Calculated properties

formula; space group; theory; result; experiment
triclinic Ag5B2F12; P-1, triclinic; r2SCAN shifted to the HSE06 gap; "calculated absorption threshold measured from the band-gap energy 0.03 eV; photon energy at which the direct absorption coefficient reaches 10 μm⁻¹ 2.23 eV; direct-transition absorption coefficient α(589 nm) 0.00 per μm; ideal PCE at 0.5 μm absorber thickness (direct transitions only) 17.0 %"; -
cubic Cl3MnTl; -; r2SCAN+U+rVV10; "formation energy relative to the convex hull 16 meV per atom; D_calc 4.89 g/cm³; formation enthalpy with spin-orbit coupling -1.425 eV/atom"; Cl3MnTl (phase not stated): density 4.856 g/cm³ (298 K, from lattice constants)
cubic Cu3Se4Zr; P-43m, cubic; DFT (r2SCAN); "abs. cross section per particle volume (small sphere in water, 400–700 nm) 1.9 μm²/μm³; abs. cross section per particle volume (small sphere in water, 700–1350 nm) 8.2 μm²/μm³"; -
rhombohedral Nd4S12Si3; R3c, rhombohedral; DFT (r2SCAN); volume 22.3 Å³/atom; -
MnTa4Se8; F-43m; DFT (r2SCAN); "nearest-neighbour bond length d(Mn–Se) 2.49 Å; nearest-neighbour bond length d(Ta–Se) 2.53 Å"; -
orthorhombic Bi5Cu2K3S10; Pnnm, orthorhombic; r2SCAN+rVV10; "avg. Bader vol. (K) 21.2 Å3; avg. Bader vol. (Bi) 21.8 Å3; avg. Bader vol. (Cu) 14.2 Å3; avg. Bader vol. (S) 30.1 Å3"; -
triclinic Ag2CoF6Pd; P-1, triclinic; r2SCAN+U; "nearest-neighbour bond length d(Pd–F) 1.96 Å; nearest-neighbour bond length d(Co–F) 1.99 Å; nearest-neighbour bond length d(Ag–F) 2.34 Å"; -
rhombohedral GaMg2O6Sb; R3, rhombohedral; DFT (r2SCAN); "avg. Bader vol. (Mg) 4.6 Å3; avg. Bader vol. (Ga) 7.3 Å3; avg. Bader vol. (Sb) 9.0 Å3; avg. Bader vol. (O) 13.0 Å3"; -
K2TiO2S; C2/c; DFT (r2SCAN); "nearest-neighbour bond length d(Ti–O) 1.88 Å; nearest-neighbour bond length d(Ti–S) 2.29 Å; nearest-neighbour bond length d(K–O) 2.77 Å"; -
orthorhombic AuEuTe3Y; Cmcm, orthorhombic; hybrid DFT (HSE06); calculated minimum direct band gap 1.19 eV; -
tetragonal Al2Ga2La; I4/mmm, tetragonal; DFT (r2SCAN); "avg. Bader vol. (La) 23.3 Å3; avg. Bader vol. (Ga) 26.3 Å3; avg. Bader vol. (Al) 12.7 Å3"; -
monoclinic Cr2O7Si2; C2/m, monoclinic; r2SCAN+U shifted to the HSE06 gap; "n(0) 1.86; clamped-ion dielectric permittivity ε(∞) 3.48; index of refraction at 589 nm 1.90; Δn (long-wavelength limit) 0.100; Δn(589 nm) 0.110; νd 37"; -
monoclinic O6PuSr2V; P21/c, monoclinic; r2SCAN+U; ΔEf -3.12 eV/atom; -
natroxalate (C2Na2O4); -; DFT (r2SCAN); compression modulus 43 GPa; -
tetragonal Ca5GeSi2; I4/mcm, tetragonal; DFT (r2SCAN); "avg. Bader vol. (Ca) 16.4 Å3; avg. Bader vol. (Ge) 58.2 Å3; avg. Bader vol. (Si) 38.3 Å3"; -
orthorhombic Au5Mg2Zn; Pbam, orthorhombic; DFT (r2SCAN); "n(Au 5d) per atom summed over filled states 9.8; EF-referenced center of mass of the occupied Au 5d partial DOS -4.94 eV; n(Zn 3d) per atom summed over filled states 10; EF-referenced center of mass of the occupied Zn 3d partial DOS -7.78 eV"; -